## Li2TiSe3 (space group C2/m)
r²SCAN+rVV10 results
formation energy: -1.4 eV per atom